Calculated properties

Q: What does HSE06+D3 give for AgBiCr2O8 (I-4)?
A: The net moment is 0.00 μB/atom.